Computed values

formula  method  remark  result
Hf5Ge3 (10-10) on top of rhombohedral LaAlO3 (10-14)  r2SCAN+rVV10 with HSE06 band edges  this method failed a lab check: a barrier's change between two metals on one substrate  n-type SBH 1.10 eV; p-type SBH 4.14 eV
α-W (110) deposited on InVO4 (001)  r2SCAN+rVV10  -  minimum distance across the interface d_min 2.10 angstrom; dipole-induced potential shift at the interface 1.13 eV
P-3m1 MgBr2(0001) on P-4m2 AlInP2(112) [zincblende (110)]  r2SCAN+rVV10 with HSE06 band edges  -  valence band offset Ev(film) − Ev(substrate) -2.13 eV; conduction band offset Ec(film) − Ec(substrate) 1.14 eV
interface between Mo (110) and Sn-ended Zr2SnC (0001) (211 MAX type)  r2SCAN+rVV10  -  interfacial work of separation 3.58 J/m²; work of adhesion (capped at twice the metal surface energy) 3.58 J/m²; wetting angle 86.4 degrees; film–substrate separation 2.34 angstrom